DFT results

Formula, Space group, System, Method, Remark, Result
barium yttrium copper selenide BaYCuSe3, "Cmcm, no. 63", "Sr substitutional on Ba, site fraction 1/6", DSH, -, calculated largest gap near EF 2.504 eV; calculated energy gap between occupied and unoccupied states 2.504 eV
Ta5Si3, Fmmm, "Ag substituting for Ta (11-fold site), 1 in 20", r2SCAN+rVV10+SOC, doubtful: it includes the strain energy of another functional's geometry, substitution energy 2.9 eV
IrRh2Co4Ni, I4/mmm, -, r2SCAN, -, ρ 11.60 g/cm^3; nearest-neighbor distance averaged over all atoms 2.579 angstrom; lattice parameter a 5.273 angstrom; unit-cell parameter c 7.131 angstrom; average distance from Ni to its 12 nearest neighbors 2.598 angstrom; average distance from Co to its 12 nearest neighbors 2.598 angstrom
In3N2P, "Imm2, no. 44", "(1 0 0) slab, 5.6 Å thin film", MACE-MPA-0 (machine-learned potential), -, γ_surf 0.8 J/m²
BaCaCuAl, R3m, "Ni substituting for Al, 1 in 7", HISS, -, DOS within ~0.4 eV of EF 0.699 states/eV per atom
Sn3GeSi8, "P3m1, no. 156", "neutral Sn-site vacancy (next to 3 Ge and 1 Sn), supercell size: 48 atoms", AM05, doubtful, M_tot per cell 0.134 μB; maximum spin magnetic moment on a single atom 0.010 μB
TiIr5 intermetallic, "Cmmm, no. 65", "(0 1 0) slab, 11.6 Å thin film", r2SCAN, -, γ_surf 2.8 J/m²
Sc7Si2Te2, "Imm2, no. 44", "Br substitutional on Te (7-fold site), site fraction 1/6", rev-vdW-DF2, -, DOS within ~0.4 eV of EF 1.029 states/eV per atom
Hf2ZrS4Te2, "P-3m1, no. 164", "neutral antisite Te on the S sublattice (next to 3 Hf), 36 atoms per supercell, pure elements as reference", HSE06+D3(BJ), doubtful: it includes the strain energy of another functional's geometry, formation energy 1.4 eV
BaLaFeNbO6, "I-4, no. 82", "N substitutional on O (6-fold site), site fraction 1/24", HSE06, -, M_tot per cell 17 μB; maximum spin magnetic moment on a single atom 4.130 μB
indium tin oxide In2SnO5, "Cmcm, no. 63", -, MACE-MPA-0+D3(BJ) (machine-learned potential), -, min. optical phonon freq. at Γ (imag. as negative) 69.78 cm-1
rhodium nickel germanide Rh2NiGe, "Fm-3m, no. 225", "(1 1 0) slab, 8.3 Å thin film", HISS, doubtful: it includes the strain energy of another functional's geometry, γ_surf 0.8 J/m²
hafnium indium selenide HfInSe2, "R3m, no. 160", "(11-20) slab, 3.6 Å thin film", PBEsol, doubtful, WF 4.1 eV
palladium selenide Pd5Se8, "I-4m2, no. 119", "neutral interstitial Se, supercell size: 26 atoms", HSEsol, -, DOS within ~0.4 eV of EF 0.301 states/eV per atom
Zr5TaGe4, P4/m, "Sb substituting for Ge, 1 in 12", r2SCAN, -, lattice parameter a 7.117 angstrom; unit-cell parameter c 3.790 angstrom; ⟨d⟩ from the doped site to its 9 NNs 2.868 angstrom; lattice volume change on a per-atom basis 1.415 %
Pd15AuIn4, P4/mmm, "neutral In-on-Pd antisite (site 1 of 6), 40-atom cell, from the pure elements", r2SCAN, doubtful, formation energy -1.6 eV